DFT results

Formula; Space group; Method; Result
C₁₀H₂₀CdN₁₀O₁₀; #2; r2SCAN+rVV10; "number of 4d electrons per cadmium atom in filled states 10; Cd 4d-band center vs. VBM (occupied states) -5.91 eV; number of 2p electrons per carbon atom in filled states 2.3; C 2p-band center vs. VBM (occupied states) -5.71 eV; number of 2p electrons per oxygen atom in filled states 4.9; O 2p-band center vs. VBM (occupied states) -3.73 eV"
Bi₂FeInO₆; #146; r2SCAN+U; "number of 6s electrons per bismuth atom in filled states 1.7; Bi 6s-band center vs. VBM (occupied states) -8.25 eV; number of 6p electrons per bismuth atom in filled states 1.3; Bi 6p-band center vs. VBM (occupied states) -3.41 eV; number of 3d electrons per iron atom in filled states 5.6; Fe 3d-band center vs. VBM (occupied states) -5.65 eV"
Ag₂HgGeSe₃S; #8; r2SCAN+rVV10; "number of 4p electrons per germanium atom in filled states 2.2; number of 4p electrons per selenium atom in filled states 4.7; Se 4p-band center vs. VBM (occupied states) -2.97 eV; number of 3p electrons per sulfur atom in filled states 4.8; S 3p-band center vs. VBM (occupied states) -3.30 eV"
Ag₂Zn₄Ga₅; #12; r²SCAN; "number of 4d electrons per silver atom in filled states 9.8; centroid of the occupied Ag 4d PDOS (E_F = 0) -5.77 eV; number of 3d electrons per zinc atom in filled states 10; centroid of the occupied Zn 3d PDOS (E_F = 0) -7.89 eV; number of 4s electrons per gallium atom in filled states 1.4; centroid of the occupied Ga 4s PDOS (E_F = 0) -6.25 eV"
MgRhB; #180; r²SCAN; "number of 4d electrons per rhodium atom in filled states 8.4; centroid of the occupied Rh 4d PDOS (E_F = 0) -3.27 eV; number of 2p electrons per boron atom in filled states 2.7; centroid of the occupied B 2p PDOS (E_F = 0) -4.42 eV"
Y2Pt5Ga4; Fmmm; r²SCAN; "number of 4p electrons per gallium atom in filled states 2.3; centroid of the occupied Ga 4p PDOS (E_F = 0) -4.03 eV"
Ac2HgO2; I4/mmm; r2SCAN+rVV10; "number of 2p electrons per oxygen atom in filled states 4.6; centroid of the occupied O 2p PDOS (E_F = 0) -4.71 eV"
C5H7BrO2; P212121; r2SCAN+rVV10; "number of 2p electrons per carbon atom in filled states 2.7; C 2p-band center vs. VBM (occupied states) -5.17 eV; number of 1s electrons per hydrogen atom in filled states 0.7; H 1s-band center vs. VBM (occupied states) -5.14 eV; number of 2p electrons per oxygen atom in filled states 4.5; O 2p-band center vs. VBM (occupied states) -3.43 eV"
C₆H₁₈Cl₂N₆Pt; #14; r2SCAN+rVV10; "number of 1s electrons per hydrogen atom in filled states 0.6; H 1s-band center vs. VBM (occupied states) -6.50 eV; number of 3p electrons per chlorine atom in filled states 5.5; Cl 3p-band center vs. VBM (occupied states) -2.85 eV"
K₂PtH₂F₈; #14; r²SCAN; "number of 2p electrons per fluorine atom in filled states 5.6; F 2p-band center vs. VBM (occupied states) -3.59 eV"
TbRhGe2; Immm; r²SCAN; "number of 4p electrons per germanium atom in filled states 2.7; centroid of the occupied Ge 4p PDOS (E_F = 0) -3.17 eV"
KAgH₂; #122; r²SCAN; "number of 3p electrons per potassium atom in filled states 6.0; K 3p-band center vs. VBM (occupied states) -14.70 eV; number of 4d electrons per silver atom in filled states 9.8; Ag 4d-band center vs. VBM (occupied states) -4.04 eV; number of 1s electrons per hydrogen atom in filled states 1.5; H 1s-band center vs. VBM (occupied states) -3.68 eV"
Ba2Co(AsO4)2; P-1; r2SCAN+U; "number of 5p electrons per barium atom in filled states 5.9; Ba 5p-band center vs. VBM (occupied states) -10.81 eV; number of 3d electrons per cobalt atom in filled states 7.2; Co 3d-band center vs. VBM (occupied states) -2.31 eV; number of 4s electrons per arsenic atom in filled states 0.5; As 4s-band center vs. VBM (occupied states) -8.30 eV"
La₈CoRhPd₂; #10; r²SCAN; "number of 4d electrons per rhodium atom in filled states 8.3; centroid of the occupied Rh 4d PDOS (E_F = 0) -2.89 eV; number of 4d electrons per palladium atom in filled states 9.1; centroid of the occupied Pd 4d PDOS (E_F = 0) -3.75 eV"
KEuPO4; Pnma; r²SCAN; "number of 3p electrons per phosphorus atom in filled states 1.1; P 3p-band center vs. VBM (occupied states) -9.18 eV; number of 2p electrons per oxygen atom in filled states 5.0; O 2p-band center vs. VBM (occupied states) -6.83 eV"
K₄Pu₃ZrS₈; #166; r2SCAN+rVV10; "number of 3p electrons per sulfur atom in filled states 4.8; centroid of the occupied S 3p PDOS (E_F = 0) -3.86 eV"